Computed values

Q: What does r2SCAN give for triclinic MnFeB [No. 2]?
A: The density of states at the Fermi level is 0.39 per eV per atom.

Q: What does r²SCAN shifted to the HSE06 gap give for rhombohedral SrGeO3 [No. 148]?
A: The direct absorption onset at α = 1 μm⁻¹ is 5.86 eV, the theoretical energy difference ΔE (absorption onset minus band gap) is 0.57 eV, the direct absorption onset at α = 10 μm⁻¹ is 6.23 eV, the direct contribution to the absorption coefficient at 589 nm is 0.00 per μm and the maximum theoretical PV efficiency for a 0.5-micrometer-thick absorber (direct absorption only) is 0.0 %.

Q: What does r²SCAN+U+rVV10 give for monoclinic Tl3MoCl7 [No. 8]?
A: The V/N is 30 Å³ per atom.

Q: What does r2SCAN give for monoclinic LiSr2RuN4 [No. 11]?
A: The V_zz(Li) is 0.059 ×10²¹ V/m², the lithium electric field gradient (EFG) asymmetry parameter is 0.21, the absolute value of eQV_zz/h at the lithium nucleus is 0.057 MHz, the highest pure quadrupole resonance frequency of lithium is 0.029 MHz, the V_zz(Ru) is -7.26 ×10²¹ V/m² and the ruthenium electric field gradient (EFG) asymmetry parameter is 0.02.